Task: estimate the r2SCAN result for GaVO3 in R3c.
Answer: net spin moment 0.40 Bohr magnetons per atom

Q: What does TASK give for NiTeMoO6 in P2_12_12 (remark: not the ground state)?
A: The net spin moment is 0.22 Bohr magnetons per atom.

Q: What does PBEsol give for Y6IrO12 in R-3 (+3% uniaxial strain along [0001])?
A: The net spin moment is 0.16 Bohr magnetons per atom.

Task: estimate the WC result for TiFeNiGa in F-43m (remark: not the ground state; doubtful).
Answer: net spin moment 0.22 Bohr magnetons per atom